Simulation summary

Calculations on Al on Hf's site next to Ta on Hf's site in monoclinic HfO2 [P21/c] (charge -1, spin 1/2, about C1 symmetry, nucleus: Ta with 7 O at 2.02 to 2.23 Å, part of the defect and with the most spin) with DD-PBE0 on HSE06 geometries yield a net spin on the atom (in its Voronoi cell) of 0.646 electrons.